{"formula": "tetragonal SrLa2Te2F4", "sg": "I4/mmm", "xc": "HSE06", "calculated direct band gap [eV]": 1.365}
{"formula": "monoclinic Cd6S2Se3Te", "sg": "Pm", "case": "ε_[001] = +1.6%, uniaxial", "xc": "PBEsol", "calculated direct band gap [eV]": 0.252}